TaNbRu$_3$ (I4mm) by PET-MAD-S 1.6 (machine-learned potential) → ΔE relative to the Cmcm configuration 0.443 meV/atom
Ta$_2$CrZn (P4/mmm) by SCAN → DOS within ~0.2 eV of E$_F$ 0.338 states/eV per atom, Fermi velocity averaged over the Fermi surface 3.534 10⁵ m/s
InO (P41212) by LDA → electron band mass 0.67 m0
UFeGa (P-62m), +0.8% uniaxial strain along [0001] by MACE-MPA-0 (machine-learned potential) → strain energy E$_s$ 0.377 meV/atom, uniaxial stress (tension positive) 0.925 GPa
Cs$_6$TeSO$_8$F$_2$ (F-43m) by PBEsol → average volume per atom 24.2 Å^3/atom
In$_4$Ga$_2$Te$_3$Se$_3$ (P3m1) by vdW-DF → electron band mass 0.09 m0
Cd$_3$In (Pm-3m), +0.8% (001) biaxial strain by r2SCAN (remark: without LO-TO splitting) → ω$_{max}$(Γ) 117 cm-1
Mn$_2$CoMg (F-43m) by MACE-MPA-0 (machine-learned potential) (remark: not the ground state) → average volume per atom 13.2 Å^3/atom
Zr$_2$N$_2$O (C2/m), +2% (100) biaxial strain by r2SCAN → ⟨σ$_∥$⟩ (tension positive) 6.322 GPa
Al$_5$InP$_2$As$_4$ (P3m1) by SCAN → theoretical VBM–CBM gap 1.08 eV
LaFeSi$_3$ (I4mm), uniaxial strain ∥ [110]: -3% by HSE06 → theoretical VBM–CBM gap 0.00 eV
NaHg (Cmcm), at 3 GPa by optB88-vdW → theoretical VBM–CBM gap 0.00 eV